First-principles data

| crystal | case | method | mean Bader charge of the Mo bonded to it (before the kick) [e] | mean Bader charge of the O bonded to it (before the kick) [e] | mean Bader charge of the S bonded to it (before the kick) [e] |
|---|---|---|---|---|---|
| monolayer of MoS2, then modified (S replaced by O: 8.6 per nm²) | recoil ejection of MoO from the surface, kick along the outward normal to the group MoO as a whole with ligands that it shared with its neighbours, which has 3 Mo-S, 2 Mo-O and 2 O-Mo bonds to the surface and whose Mo lies 1.63 Å below the highest atom, 1.40 nm² cell at 0 K | DFT (r2SCAN) | 1.37 | -0.95 | -0.53 |